- hexagonal Ni2Cu3Zn3 in P-62m, No. 189: r2SCAN meta-GGA ρλ along the worst axis 11.1 ×10⁻¹⁶ Ω m²
- K3Ca2UO6 in C2/m: r2SCAN+U potassium 3p occupation number per atom 5.9, mean energy of the filled potassium 3p states measured from the valence band edge -13.70 eV, uranium 6d occupation number per atom 1.7, mean energy of the filled uranium 6d states measured from the valence band edge -3.63 eV, uranium 5f occupation number per atom 2.6, mean energy of the filled uranium 5f states measured from the valence band edge -1.49 eV
- CaIn2Ga in I4/mmm: r2SCAN meta-GGA indium 5s occupation number per atom 1.3, DOS-weighted average of E − EF over occupied In 5s states -5.09 eV, indium 5p occupation number per atom 2.1, DOS-weighted average of E − EF over occupied In 5p states -2.92 eV, gallium 4s occupation number per atom 1.4, DOS-weighted average of E − EF over occupied Ga 4s states -5.84 eV
- hexagonal La3ZnGa3Ge2 in P-62m, No. 189: r2SCAN meta-GGA Zn quadrupolar coupling magnitude 5.88 MHz, highest NQR transition frequency for Zn 1.76 MHz, Ga-site Vzz -3.58 ×10²¹ V/m², asymmetry parameter of the electric field gradient at Ga 0.69, Ga quadrupolar coupling magnitude 14.8 MHz, highest NQR transition frequency for Ga 7.96 MHz
- Sb(SO4)2 in P-3m1: r2SCAN+rVV10 luminous transmittance T_lum for a 10 nm thin film 73 %, hyperbolic bandwidth 0.86 eV, mean imaginary part of the interband dielectric function from 800 to 2500 nm 0.00
- MgNi2Zn in Fm-3m: r2SCAN meta-GGA plasma energy ħω_p 6.18 eV, RMS Fermi velocity 7.48 ×10⁵ m/s, bulk resistivity × electron mean free path 10.1 ×10⁻¹⁶ Ω m², spin polarization of the current 43 %
- cubic MgCuP in F-43m, No. 216: r2SCAN meta-GGA slope of Eg versus pressure -12.6 meV/GPa, calculated slope of Eg versus the natural logarithm of volume 1.09 eV, calculated change in the smallest direct energy gap per unit volumetric strain -4.58 eV, K 86.7 GPa
- monoclinic Cs2RbKV2O7 in C2/m, No. 12: r2SCAN meta-GGA formation energy from the elements -2.48 eV/atom
- monoclinic LaPd3Au9 in C2/m, No. 12: r2SCAN meta-GGA unscreened intraband plasma energy 4.32 eV, minimum unscreened ħω_p over polarizations 3.60 eV, −ε1/ε2 at 633 nm 0.13, absorptance averaged over the solar spectrum in the opaque limit 39 %, luminous transmittance T_lum for a 10 nm thin film 25 %, hyperbolic bandwidth 0.00 eV
- orthorhombic Hf3Zn2Ga2 in Immm, No. 71: r2SCAN meta-GGA average atomic basin volume of hafnium from Bader analysis 16.5 Å3, average atomic basin volume of zinc from Bader analysis 16.6 Å3, average atomic basin volume of gallium from Bader analysis 19.8 Å3
- orthorhombic LaIrAl in Pnma, No. 62: r2SCAN meta-GGA Al quadrupolar coupling magnitude 8.19 MHz, highest NQR transition frequency for Al 2.32 MHz
- orthorhombic Hf8RuTe6 in Pmmn, No. 59: r2SCAN meta-GGA incompressibility 65 GPa
- orthorhombic Ta3C in Pmmn, No. 59: r2SCAN meta-GGA bandgap calculated with spin–orbit coupling (SOC) 0.00 eV
- orthorhombic Nb6Mo5Ru in Immm, No. 71, Ru-99 Mossbauer data: r2SCAN meta-GGA Ru Mössbauer isomer shift with respect to ruthenium metal 0.06 mm/s, ruthenium nuclear quadrupole coupling e²Qq 0.02 mm/s
- triclinic SrV2(P2O7)2 in P-1, No. 2: r2SCAN+U valence band effective density of states Nv at 300 K 6.1e+20 cm^-3, spacing between the uppermost valence band and the next one of like spin 0.08 eV, energy separation between the spin-up and spin-down valence-band maxima 1.96 eV
- orthorhombic LaTh3Bi4 in Cmmm, No. 65: r2SCAN+rVV10 formation energy from the elements -0.89 eV/atom